Simulation summary

Compound & System & Method & Remark & Result \\
\hline
wurtzite-type GaN with gadolinium substituted on 33.3% of the cation sites & (0001) film, +1% biaxial strain, Ga$_{32}$Gd$_{16}$N$_{48}$ SQS cell, homogeneous polarization switching via the h-BN-like structure & HSE06 on r2SCAN+rVV10 geometries & not checked against measurements & energy barrier to polarisation reversal, ΔE$_{b}$ 319.2 meV per formula unit \\
polar orthorhombic (Pca21) ZrO2 with Ca on 3.12% of the cation sites, compensating vacancies on 1.56% of the O sites and uncompensated vacancies on 3.12% of the O sites & stress-free, one quasi-random Zr31CaO61 cell, uniform polarization reversal with oxygen crossing the cation planes, through Pbcm & DFT-LDA & not checked against measurements & energy barrier to polarisation reversal, ΔE$_{b}$ 118.0 meV per formula unit; end-point energy difference of the switching path (final minus initial) at fixed dopant arrangement 11.5 meV per formula unit; c-axis spontaneous polarization, half the polarization change on switching 64.9 μC/cm² \\
polar orthorhombic (Pca21) Hf$_{0.5}$Zr$_{0.5}$O$_{2}$ with Lu on 6.25% of the cation sites and compensating vacancies on 1.56% of the O sites & (111) film under +2% biaxial strain, one quasirandom Hf$_{15}$Zr$_{15}$Lu$_{2}$O$_{63}$ supercell, lowest of the unconstrained polarization-reversal paths found, 32 f.u. reversed & r2SCAN+rVV10 & not checked against measurements & energy barrier to polarisation reversal, ΔE$_{b}$ 23.1 meV per formula unit \\
Ca and Zr co-doped wurtzite AlN (8.33% and 8.33% of cation sites, respectively) & (0001) film under -2% biaxial strain, one quasirandom Al$_{40}$Ca$_{4}$Zr$_{4}$N$_{48}$ supercell, lowest of the unconstrained polarization-reversal paths found, 48 f.u. reversed & DFT-LDA & not checked against measurements & energy barrier to polarisation reversal, ΔE$_{b}$ 79.8 meV per formula unit \\
polar orthorhombic Hf$_{0.75}$Zr$_{0.25}$O$_{2}$ (space group 29) with a cation-site Si fraction of 3.12% & zero pressure, single Hf$_{23}$Zr$_{8}$SiO$_{64}$ SQS realization, uniform (no nucleation or domain walls) switching through the tetragonal phase & HSE06 on r2SCAN+rVV10 geometries & not checked against measurements; the tetragonal structure is distorted & energy barrier to polarisation reversal, ΔE$_{b}$ 26.9 meV per formula unit \\
polar orthorhombic (Pca21) HfO$_{2}$ with Y on 6.25% of the cation sites and compensating vacancies on 1.56% of the O sites & uniform switching with polar-spacer interchange, (111) film, ε$_{biax}$ = -3%, one quasirandom Hf$_{30}$Y$_{2}$O$_{63}$ cell & DFT (PBEsol) & not checked against measurements & energy barrier to polarisation reversal, ΔE$_{b}$ 44.9 meV per formula unit; end-point energy difference of the switching path (final minus initial) at fixed dopant arrangement 19.6 meV per formula unit; c-axis spontaneous polarization, half the polarization change on switching 54.6 μC/cm² \\
polar orthorhombic (Pca21) HfO$_{2}$ with Ca on 6.25% of the cation sites and compensating vacancies on 3.12% of the O sites & (111)-oriented film at 0% epitaxial strain, biaxial, one Hf$_{30}$Ca$_{2}$O$_{62}$ special quasirandom structure, uniform switching through the Pbcm phase, oxygen ions passing through the cation planes & r2SCAN meta-GGA & not checked against measurements & energy barrier to polarisation reversal, ΔE$_{b}$ 165.7 meV per formula unit; end-point energy difference of the switching path (final minus initial) at fixed dopant arrangement 0.0 meV per formula unit; c-axis spontaneous polarization, half the polarization change on switching 65.6 μC/cm² \\
Na and Y co-doped wurtzite ZnO (4.17% and 4.17% of cation sites, respectively) & zero stress, single Zn$_{44}$Na$_{2}$Y$_{2}$O$_{48}$ SQS, homogeneous polarization switching via the nonpolar h-BN-like phase & r2SCAN meta-GGA & not checked against measurements & energy barrier to polarisation reversal, ΔE$_{b}$ 95.2 meV per formula unit; end-point energy difference of the switching path (final minus initial) at fixed dopant arrangement 4.1 meV per formula unit; c-axis spontaneous polarization, half the polarization change on switching 79.7 μC/cm² \\
polar orthorhombic (Pca21) HfO2 with Gd on 6.25% of the cation sites and compensating vacancies on 1.56% of the O sites & (111) film at +3% biaxial strain, one quasi-random Hf30Gd2O63 cell, uniform polarization reversal with oxygen crossing the cation planes, through Pbcm & r2SCAN meta-GGA & not checked against measurements & energy barrier to polarisation reversal, ΔE$_{b}$ 193.8 meV per formula unit; end-point energy difference of the switching path (final minus initial) at fixed dopant arrangement -2.5 meV per formula unit; c-axis spontaneous polarization, half the polarization change on switching 76.9 μC/cm² \\
wurtzite AlN with Zn on 8.33% of the cation sites and Sn on 8.33% of the cation sites & stress-free, one quasi-random Al40Zn4Sn4N48 cell, lowest unconstrained path found for polarization reversal in 48 formula units & r2SCAN meta-GGA & not checked against measurements & energy barrier to polarisation reversal, ΔE$_{b}$ 89.5 meV per formula unit \\
Be and Ge co-doped wurtzite GaN (8.33% and 8.33% of cation sites, respectively) & zero external stress, single Ga$_{40}$Be$_{4}$Ge$_{4}$N$_{48}$ SQS cell, lowest-lying free (unconstrained) switching path found, 48-f.u. cell & DFT (PBEsol) & not checked against measurements & energy barrier to polarisation reversal, ΔE$_{b}$ 104.4 meV per formula unit \\
polar orthorhombic (Pca21) Hf$_{0.75}$Zr$_{0.25}$O$_{2}$ with Mg on 6.25% of the cation sites and compensating vacancies on 3.12% of the O sites & zero pressure, single Hf$_{23}$Zr$_{7}$Mg$_{2}$O$_{62}$ SQS realization, uniform (no nucleation or domain walls) switching through the tetragonal phase & HSE06 on r2SCAN+rVV10 geometries & not checked against measurements & energy barrier to polarisation reversal, ΔE$_{b}$ 38.0 meV per formula unit \\
wurtzite Al0.75Sc0.25N with Si on 6.25% of the cation sites and compensating vacancies on 2.08% of the cation sites & (0001) film at +3% biaxial strain, one quasi-random Al32Sc12Si3N48 cell, lowest unconstrained path found for polarization reversal in 48 formula units & r2SCAN+rVV10 & not checked against measurements & energy barrier to polarisation reversal, ΔE$_{b}$ 49.0 meV per formula unit \\
polar orthorhombic (Pca21) HfO$_{2}$ with In on 6.25% of the cation sites and compensating vacancies on 1.56% of the O sites & (111) film under +2% biaxial strain, one quasirandom Hf$_{30}$In$_{2}$O$_{63}$ supercell, lowest of the unconstrained polarization-reversal paths found, 32 f.u. reversed & r2SCAN+rVV10 & not checked against measurements & energy barrier to polarisation reversal, ΔE$_{b}$ 32.2 meV per formula unit \\
Be and Ti co-doped wurtzite AlN (12.5% and 12.5% of cation sites, respectively) & zero stress, single Al$_{36}$Be$_{6}$Ti$_{6}$N$_{48}$ SQS, homogeneous polarization switching via the nonpolar h-BN-like phase & HSE06 on r2SCAN+rVV10 geometries & not checked against measurements & energy barrier to polarisation reversal, ΔE$_{b}$ 146.2 meV per formula unit \\
wurtzite AlN with Ca on 16.7% of the cation sites and Si on 16.7% of the cation sites & (0001) film at -2% biaxial strain, one quasi-random Al32Ca8Si8N48 cell, lowest unconstrained path found for polarization reversal in 48 formula units & HSE06 on r2SCAN+rVV10 geometries & not checked against measurements & energy barrier to polarisation reversal, ΔE$_{b}$ 64.2 meV per formula unit \\
polar orthorhombic (Pca21) Hf0.5Zr0.5O2 with Ba on 3.12% of the cation sites and W on 3.12% of the cation sites & stress-free, one quasi-random Hf15Zr15BaWO64 cell, uniform polarization reversal through the tetragonal structure & HSE06 on r2SCAN+rVV10 geometries & not checked against measurements; the tetragonal structure is no minimum here, so the path may pass by others & energy barrier to polarisation reversal, ΔE$_{b}$ 39.0 meV per formula unit \\
Li and V co-doped wurtzite AlN (8.33% and 8.33% of cation sites, respectively) & zero stress, single Al$_{40}$Li$_{4}$V$_{4}$N$_{48}$ SQS, homogeneous polarization switching via the nonpolar h-BN-like phase & r2SCAN+rVV10 & not checked against measurements; a structure has almost no gap, so the k-mesh may be too coarse & energy barrier to polarisation reversal, ΔE$_{b}$ 83.4 meV per formula unit; end-point energy difference of the switching path (final minus initial) at fixed dopant arrangement -7.1 meV per formula unit \\
polar orthorhombic (Pca21) HfO$_{2}$ with Lu on 6.25% of the cation sites and compensating vacancies on 1.56% of the O sites & (111) film under -2% biaxial strain, one quasirandom Hf$_{30}$Lu$_{2}$O$_{63}$ supercell, lowest of the unconstrained polarization-reversal paths found, 32 f.u. reversed & HSE06 on r2SCAN+rVV10 geometries & not checked against measurements & energy barrier to polarisation reversal, ΔE$_{b}$ 29.5 meV per formula unit \\
Sr and Ge co-doped wurtzite GaN (4.17% and 4.17% of cation sites, respectively) & zero stress, single Ga$_{44}$Sr$_{2}$Ge$_{2}$N$_{48}$ SQS, homogeneous polarization switching via the nonpolar h-BN-like phase & DFT-LDA & not checked against measurements & energy barrier to polarisation reversal, ΔE$_{b}$ 469.1 meV per formula unit; end-point energy difference of the switching path (final minus initial) at fixed dopant arrangement 2.6 meV per formula unit; c-axis spontaneous polarization, half the polarization change on switching 134.0 μC/cm² \\
w-AlN with 6.25% Zr and 2.08% compensating vacancies on the cation sublattice & (0001) film under 0% biaxial strain, one quasirandom Al$_{44}$Zr$_{3}$N$_{48}$ supercell, lowest of the unconstrained polarization-reversal paths found, 48 f.u. reversed & HSE06 on r2SCAN+rVV10 geometries & not checked against measurements & energy barrier to polarisation reversal, ΔE$_{b}$ 78.4 meV per formula unit \\
polar orthorhombic (Pca21) ZrO$_{2}$ with Lu on 6.25% of the cation sites and compensating vacancies on 1.56% of the O sites & (111) film under +2% biaxial strain, one quasirandom Zr$_{30}$Lu$_{2}$O$_{63}$ supercell, lowest of the unconstrained polarization-reversal paths found, 32 f.u. reversed & r2SCAN+rVV10 & not checked against measurements & energy barrier to polarisation reversal, ΔE$_{b}$ 12.6 meV per formula unit \\
polar orthorhombic (Pca21) Hf$_{0.5}$Zr$_{0.5}$O$_{2}$ with Ba on 3.12% of the cation sites and compensating vacancies on 1.56% of the O sites & uniform switching with polar-spacer interchange, (111) film, ε$_{biax}$ = +1%, one quasirandom Zr$_{16}$Hf$_{15}$BaO$_{63}$ cell & r2SCAN meta-GGA & not checked against measurements; the band's highest image may be no saddle; another path to the same state is lower & energy barrier to polarisation reversal, ΔE$_{b}$ 60.9 meV per formula unit \\
polar orthorhombic (Pca21) HfO$_{2}$ with Be on 3.12% of the cation sites and compensating vacancies on 1.56% of the O sites & (111)-oriented film at 0% epitaxial strain, biaxial, one Hf$_{31}$BeO$_{63}$ special quasirandom structure, uniform switching through the Pbcm phase, oxygen ions passing through the cation planes & DFT-LDA & not checked against measurements & energy barrier to polarisation reversal, ΔE$_{b}$ 166.6 meV per formula unit; end-point energy difference of the switching path (final minus initial) at fixed dopant arrangement 11.8 meV per formula unit; c-axis spontaneous polarization, half the polarization change on switching 69.7 μC/cm² \\